Calculated properties

Task: estimate the r2SCAN result for the (10-14) surface of MgZr(BO3)2 (#148).
Answer: E_surf 1.0 J m-2

Q: What does r2SCAN give for the (101) surface of ScGa2Ge (P4/mmm)?
A: The E_surf is 0.8 J m-2.

Q: What does r²SCAN+rVV10 give for the (110) surface of Ga2GeSe (I-42d)?
A: The E_surf is 0.8 J m-2.

Task: estimate the r2SCAN result for the (101) surface of Ta5Nb4Ni28 (C2/m) (no spin).
Answer: E_surf 2.9 J m-2

Q: What does r2SCAN give for the (103) surface of TaOsSb3 (#116) (remark: perhaps lowered by a distortion)?
A: The E_surf is 0.7 J m-2.

Q: What does r2SCAN give for the (110) surface of MgGa2O4 (P4122)?
A: The E_surf is 1.4 J m-2.

Q: What does r2SCAN give for the (11-20) surface of PbTbF5 (#156) (remark: perhaps lowered by a distortion)?
A: The E_surf is 0.4 J m-2.

Q: What does r2SCAN give for the (120) surface of ErWB4 (Pbam)?
A: The E_surf is 2.8 J m-2.

Q: What does r2SCAN give for the (011) surface of Si2ON2 (#41) (remark: may be polar)?
A: The E_surf is 2.9 J m-2.

Q: What does r2SCAN give for the (101) surface of Ag2BiZn2GaTe2O12 (#142) (remark: may be polar)?
A: The E_surf is 1.1 J m-2.

Q: What does r2SCAN give for the (10-12) surface of PbAs2O6 (P-31m)?
A: The E_surf is 0.6 J m-2.

Task: estimate the r2SCAN result for the (111) surface of MgTaNb2O3 (P4/mmm) (remark: perhaps lowered by a distortion).
Answer: E_surf 0.1 J m-2

Q: What does r2SCAN give for the (110) surface of AgSi2As3 (Cmc21)?
A: The E_surf is 0.5 J m-2.

Task: estimate the r2SCAN result for the (21-31) surface of Rb2K4O (#187) (remark: perhaps lowered by a distortion).
Answer: E_surf 0.1 J m-2

Task: estimate the r²SCAN+rVV10 result for the (101) surface of Sb2TeS2 (#62) (remark: perhaps lowered by a distortion).
Answer: E_surf 0.2 J m-2

Q: What does r2SCAN give for the (01-18) surface of OsIr3Al4 (R-3m)?
A: The E_surf is 2.5 J m-2.